Calculated properties

With GGA-PBE, we obtain for B2V (space group No. 191) (using the NbB2 cell parameters) a D(E) averaged from about 0.2 eV below to about 0.2 eV above EF of 0.585 states/eV per atom and an average electron speed at the Fermi level of 3.792 10⁵ m/s.